| compound | symmetry | functional | result |
|---|---|---|---|
| ZnRhY2 | #38 | r²SCAN | shortest Rh–Zn bond length 2.65 Å; shortest Y–Zn bond length 2.95 Å; shortest Y–Rh bond length 2.97 Å |
| Cu6Sr3P5 | #59 | r²SCAN | shortest Cu–P bond length 2.32 Å; minimum Cu–Cu interatomic distance 2.47 Å; shortest Sr–P bond length 3.05 Å |
| Co3K6Br14 | #143 | r2SCAN+U+rVV10 | shortest Co–Br bond length 2.39 Å; shortest K–Br bond length 3.21 Å |
| ordered Cs0.8Rb0.2Br | #139 | r2SCAN+rVV10 | shortest Rb–Br bond length 3.46 Å; shortest Cs–Br bond length 3.54 Å |
| CaLaIn4 | F-43m | r²SCAN | minimum In–In interatomic distance 3.06 Å; shortest Ca–In bond length 3.59 Å; shortest La–In bond length 3.59 Å |
| AlCo3Y3 | #63 | r²SCAN | minimum Co–Co interatomic distance 2.31 Å; shortest Co–Al bond length 2.48 Å; shortest Y–Co bond length 2.81 Å |
| UDy2Cs2S6 | #12 | r2SCAN+rVV10 | shortest U–S bond length 2.71 Å; shortest Dy–S bond length 2.74 Å; shortest Cs–S bond length 3.49 Å |
| Ga9Pt2La3 | #71 | r²SCAN | shortest Pt–Ga bond length 2.56 Å; minimum Ga–Ga interatomic distance 2.64 Å; shortest La–Ga bond length 3.13 Å |